An In atom (bonded to 5 O; 3.69 Å from the defect) at interstitial H (charge +1; as a hydroxyl; nearest metals Zn at 2.5 Å, Zn at 2.6 Å, In at 2.7 Å, Zn at 2.9 Å and Zn at 3.0 Å) in a-InGaZnO4 model prepared by cooling at 3 K/ps was studied in r²SCAN (remark: such values missed their lab check, which had only other elements; a learned potential made the glass), where its quadrupole coupling C_Q of ¹¹⁵In equals 227 MHz and its field-gradient asymmetry η equals 0.79.